{"formula": "the aqueous cleavage of the Si-C bond of Si(NH2)3-CH2SiH3 (a cluster model of SiCN) by HF2⁻", "case": "3 further explicit waters, etchant at 1 mol/L, associative path", "xc": "ωB97M-V/C-PCM//B3LYP-D4", "remark": "this method missed its lab check", "Gibbs free energy of association of the separated reactants into the reactant complex at 25 °C [kJ/mol]": 33.7, "relative Gibbs energy of TS1 (Si-F formation, 25 °C, separated reactants taken as zero) [kJ/mol]": 49.4, "G_rel of the 1st intermediate (adduct, T = 25 °C, referenced to separated reactants) [kJ/mol]": -3.8, "ΔG(separated reactants → TS2) for Si–O bond formation with transfer of H at 25 °C [kJ/mol]": 89.7, "Gibbs free energy of the second intermediate (adduct) relative to the separated reactants at 25 °C [kJ/mol]": 8.3, "Gibbs energy of the third transition state relative to the separated reactants (Si-C breaks and H transfer, 25 °C) [kJ/mol]": 110.6}
{"formula": "cleavage of the Si–N bond by HF in water for the Si(CH3)(OH)2-NHSiH3 cluster model of SiCN", "case": "3 further explicit waters, etchant at 1 mol/L, associative path", "xc": "ωB97M-V/C-PCM//B3LYP-D4", "remark": "this method missed its lab check", "Gibbs free energy of association of the separated reactants into the reactant complex at 25 °C [kJ/mol]": 33.8, "relative Gibbs energy of TS1 (Si-F formation, 25 °C, separated reactants taken as zero) [kJ/mol]": 57.6, "G_rel of the intermediate (adduct, 25 °C, separated reactants as reference) [kJ/mol]": -1.7, "free energy of the second transition state (Si–N bond breaking) relative to the isolated reactants at 25 °C [kJ/mol]": 3.0, "G(product complex) − G(separated reactants) at 25 °C [kJ/mol]": -36.8}
{"formula": "aqueous Ge(GeH3)F2-H + HF2⁻ reaction (Ge–H scission in a cluster model of Ge)", "case": "3 further explicit waters, etchant at 1 mol/L, associative path", "xc": "PBE0-D3(BJ)/SMD//B3LYP-D4", "remark": "this method missed its lab check", "Gibbs free energy of association of the separated reactants into the reactant complex at 25 °C [kJ/mol]": 28.9, "G_rel of the 1st intermediate (adduct, T = 25 °C, referenced to separated reactants) [kJ/mol]": 15.5, "Gibbs free energy of the second intermediate (adduct) relative to the separated reactants at 25 °C [kJ/mol]": 66.4, "Gibbs energy of the third transition state relative to the separated reactants (Ge-H breaks and H transfer, 25 °C) [kJ/mol]": 106.1, "G(product complex) − G(separated reactants) at 25 °C [kJ/mol]": -12.6}
{"formula": "Si-Si bond cleavage in SiH(SiH3)2-SiH3 (a cluster model of silicon) by NH3 in aqueous solution", "case": "3 further explicit waters, etchant at 1 mol/L, direct path with no adduct", "xc": "ωB97M-V/C-PCM//B3LYP-D4", "remark": "this method missed its lab check", "Gibbs free energy of association of the separated reactants into the reactant complex at 25 °C [kJ/mol]": 37.5, "Gibbs energy of the transition state relative to the separated reactants (Si-N forms, Si-Si breaks and H transfer, 25 °C) [kJ/mol]": 152.7, "G(product complex) − G(separated reactants) at 25 °C [kJ/mol]": 18.0}